Computed values

| Formula | Case | Theory | Remark | Bader charge of Kr [e] | Largest displacement of an atom of the glass [Å] | Strain energy of the glass [eV] | Strain energy that stays once the gas is removed [eV] |
|---|---|---|---|---|---|---|---|
| HfO₂ glass | one Kr atom, at rest in the deepest energy well of a single cell, centered 1.68 Å from the closest atom of the undisturbed matrix, with a closest contact of 2.65 Å between Kr and O | r2SCAN+rVV10 | a learned potential made the glass; bonds of the glass change | 0.00 | 1.32 | 0.99 | 0.56 |